## Sn diffusion along the coincidence interface of Rh(111) with O-terminated α-quartz SiO2(0001), matched at 13:4 surface cells, rotated by 13.9°, SiO2 strained by -1.5% and -1.5%
GGA-PBEsol results
remark: the same calculation in r2SCAN missed its lab check; an idealized interface; metastable, as the host can rebuild around the defect; may depend on the cell's width
migration activation energy Em of interstitial(cy) Sn parallel to [-101]: 3.18 eV
migration activation energy Em of interstitial(cy) Sn parallel to [1-21]: 3.18 eV